[optB88-vdW//rev-vdW-DF2] (10-15)-oriented Ru surface (space group P6₃/mmc), outer planes as cut: Ru/Ru/Ru/Ru at depths of 0.0/0.7/0.8/1.5 Å (remark: not checked against measurements): surface energy = 3.15 J/m²
[LDA on r2SCAN+rVV10 geometries] a free-standing (010) film of 6 cation layers cut from monoclinic (P21/c) HfO2, with 3 H2O taken up on each face per 26 Å² cell (remark: the same calculation in r2SCAN+rVV10 missed its lab check): surface energy (mean of both faces, relative to the crystal and free H2O at 0 K) = -1.12 J/m², energy change from the bare film (per H2O taken up, negative if favorable) = -1.566 eV
[HSE06 on r2SCAN+rVV10 geometries] freestanding (101)-oriented Hf₀.₅Zr₀.₅O₂ thin film 6 cation layers thick, cut from the ferroelectric orthorhombic Pca2_1 phase, Ps along c, interleaved Hf and Zr atomic layers, each surface carrying 3 H₂O and the positive one donating 1 H⁺ to the negative one, counts per 37 Å² cell (remark: not checked against measurements): surface energy (mean of both faces, relative to the crystal and free H2O at 0 K) = -0.04 J/m², energy relative to the bulk monoclinic (P21/c) phase and free H2O at 0 K = 51.9 meV per cation, energy of the crystal that it was cut from relative to the bulk monoclinic (P21/c) phase = 66.5 meV per cation, energy change from the bare film (per cell, taking up H2O, negative if favorable) = -7.996 eV
[r2SCAN+rVV10] a free-standing (112) film of 6 cation layers cut from anatase (I41/amd) TiO2, with 1 × (O added as a peroxide) on each face per 29 Å² cell (remark: not checked against measurements): surface energy (mean of both faces, relative to the crystal and free O2 at 0 K) = 1.35 J/m², energy change from the bare film (per O added as a peroxide, taking up O2, negative if favorable) = 0.305 eV, magnitude of the difference between its faces' vacuum levels = 0.01 eV, change in ionisation energy from the bare film (from the bulk band edge, mean of both faces) = 0.08 eV
[PBEsol on r2SCAN+rVV10 geometries] substrate-free ZrO₂ film 6 cation layers thick, cut parallel to the (100) plane of the monoclinic P21/c crystal, HF coverage of 2 per 28 Å² on each side (remark: not checked against measurements): surface energy (mean of both faces, relative to the crystal and free HF at 0 K) = -0.74 J/m², energy relative to the bulk monoclinic (P21/c) phase and free HF at 0 K = -212.4 meV per cation, energy change from the bare film (per HF taken up, negative if favorable) = -2.017 eV
[RPBE on rescaled PBEsol geometries] RuAl (space group Pm-3m), (5 -1 1) surface, unreconstructed, vicinal to Al-ended (100), third lowest-energy edge termination in PBEsol at midway chemical potentials, whose least coordinated atom is Al with 7 neighbours, with 1 fewer Al atom per period than the crystal and its terraces would have (remark: not checked against measurements): surface energy (chemical potentials midway between the pure elements' limits) = 1.75 J/m²
[rev-vdW-DF2] WSi2 (space group I4/mmm), (112) surface, outer planes as cut: Si/Si/W/Si at depths of 0.0/0.7/1.3/2.0 Å, axes: 3.2 × 3.2 × 7.9 Å (remark: not checked against measurements): surface energy (at mid-range chemical potentials) = 2.22 J/m², surface energy (Si-poor limit) = 2.39 J/m², surface energy (Si-rich limit) = 2.05 J/m²
[PBEsol on r2SCAN+rVV10 geometries] 3-cation-layer rutile (P42/mnm) SnO₂(001) slab in vacuum, adsorbate-free (remark: not checked against measurements): surface energy (mean of both faces) = 2.14 J/m², energy relative to the bulk rutile (P42/mnm) phase = 2007.6 meV per cation, magnitude of the difference between its faces' vacuum levels = 0.00 eV